r2SCAN gives KNaSmNbO5 in P4/nmm a density of 4.81 g/cm³ and an energy above competing phases of -14 meV/atom.
QSGW with the vertex gives MoN2 (molybdenum dinitride) in P-6m2 a band gap by QSGW with the vertex of 1.23 eV and a least direct gap by QSGW with the vertex of 1.58 eV.
the study of adsorption in HSE06+D4 (starting from r²SCAN's structures) gives the (010) surface of Y5Ni6 in Cmmm (remark: on one of two sides that nearly tie) an adsorption energy of H by HSE06+D4 of -0.99 eV, an adsorption energy of CO by HSE06+D4 of -2.35 eV and an adsorption energy of H less that of CO by HSE06+D4 of 1.36 eV.
r²SCAN+D4 predicts that HfIrTe4 (hafnium iridium telluride) in Pmn21 has a volume of 28.0 Å³/atom.
HSE06+D3 predicts that Cu2HgSnTe2Se2 in C2 has a calculated least direct gap of 0.51 eV, a calculated band gap with spin-orbit coupling of 0.37 eV, a density of 6.82 g/cm³ and an energy above competing phases of 9 meV/atom.
r2SCAN predicts that the (111) surface of NbMoB in Cmcm has a work function of 4.49 eV.
r²SCAN+U (on a learned potential's structures, which DFT didn't relax again where its forces were small, with any size correction from that potential's own relaxations) gives Ca3FeAlSi3O12 in Ia-3 (ion: Li, by: interstitial, directions: 1) a migration barrier for interstitial Li along the easiest path of 0.534 eV.
PBEsol predicts that the Y-Cd-In compound Y2Cd3In3 in Pmmm has a shear modulus of 39 GPa and a Young's modulus of 97 GPa.
r2SCAN gives the (001) surface of Ti2Ag in I4/mmm a surface energy of 1.42 J/m2.
r2SCAN gives Fe2Zn5 in C2/m a density of 7.86 g/cm³, an energy above competing phases of 55 meV/atom, a cohesive energy of 2.36 eV/atom and a states at Fermi level of 0.37 per eV per atom.
r2SCAN predicts that AgZn2GaSe4 (silver zinc gallium selenide) in I-42m has a formation energy of -0.69 eV/atom.
PBEsol gives Pd2ZrIn in Fm-3m a shear modulus of 37 GPa and a Young's modulus of 102 GPa.